Calculated properties

crystal, space group, system, method, remark, min. optical phonon freq. at Γ (imag. as negative) [cm⁻¹]
TaTi3S8, P-3m1, -, GFN1-xTB (tight binding), doubtful: it relaxed to a cell whose proportions differ from the given one's by over 8%, 18.67
SnSc2Te4, -, sheet, PET-OMat-S (machine-learned potential), -, 33.52
indium monobromide (InBr), -, two-dimensional crystal, PBE, -, 22.06
B2 ruthenium monoaluminide, Pm-3m, "(001) biaxial strain, ε = -1.2%", PBEsol, -, 328.6